Calculated properties

GeO3Sn (P21/c) was studied in vdW-DF3-opt2, where its effective mass of electrons equals 0.58 m₀.
Within TASK, a sheet of CdCl2-type NiO2 (1 layer) is found to have an effective mass of electrons of 1.08 m₀.
Within DFT (r2SCAN), CdS2Te3Zn4 (R3m) is found to have an effective mass of electrons of 0.16 m₀.
Within r2SCAN+D3(BJ), a sheet of HfSSe (C2/m) (5 layers) is found to have an effective mass of electrons of 0.39 m₀.
Within TASK, Ba2Bi3LiO12Sr2 (Fmmm) is found to have an effective mass of electrons of 0.41 m₀.
Within DFT-LDA, Cs2F8MgTl2Zn (Amm2) is found to have an effective mass of electrons of 0.66 m₀.
CsSbSn (P63mc) was studied in SCAN+rVV10, where its effective mass of electrons equals 0.27 m₀.
Pb2ZnO2Cl2 (C2/m) was studied in DFT-LDA, where its effective mass of electrons equals 0.43 m₀.
A sheet of InGa5Se2S4 (Cm) (2 layers) was studied in r2SCAN+D3(BJ), where its effective mass of electrons equals 0.21 m₀.
MgP2Zn2 (P-3m1) was studied in DFT (r2SCAN), where its effective mass of electrons equals 0.23 m₀.
A sheet of ordered WS1.5Te0.5 (C2/m) (2 layers) was studied in DFT-LDA (remark: doubtful), where its effective mass of electrons equals 0.47 m₀.
Al2SSeTe (Cc) was studied in DFT (PBEsol) (remark: doubtful), where its effective mass of electrons equals 0.39 m₀.
MgS2TeZn2 (Imm2) was studied in r2SCAN+D4, where its effective mass of electrons equals 0.20 m₀.
AlGa4InS3Te3 (Cm) was studied in SCAN+rVV10, where its effective mass of electrons equals 0.31 m₀.
Within SCAN+rVV10, Ge10PbS2Se10Sn (Cm) (remark: doubtful: the gap is so narrow that the bands may be inverted) is found to have an effective mass of electrons of 0.19 m₀.
Within DFT (PBEsol), Ba3Lu2O6 (I4/mmm) is found to have an effective mass of electrons of 1.14 m₀.
In2Se4Te4Zn5 (C2) was studied in DFT (PBEsol), where its effective mass of electrons equals 0.09 m₀.
Within DFT (r2SCAN), CdCsLiO2 (P-1) is found to have an effective mass of electrons of 0.35 m₀.
ordered Ta0.5Nb0.5N (Imm2) was studied in r2SCAN+rVV10, where its effective mass of electrons equals 0.47 m₀.
CdGa2HfO6 (P-3m1) was studied in GAM, where its effective mass of electrons equals 0.31 m₀.
Within r2SCAN+SOC, Br4Cs2Mg (I4/mmm) is found to have an effective mass of electrons of 0.38 m₀.
Within DFT (r2SCAN), O8Sr6Ti (Fm-3m) (remark: doubtful: two programs disagree under PBEsol) is found to have an effective mass of electrons of 0.59 m₀.
In2SeS (P63mc) was studied in r2SCAN+D3(BJ)-ATM+SOC, where its effective mass of electrons equals 0.15 m₀.
Within DFT (r2SCAN), ordered Sn0.5Si0.375Ge0.125 (P3m1) is found to have an effective mass of electrons of 0.09 m₀.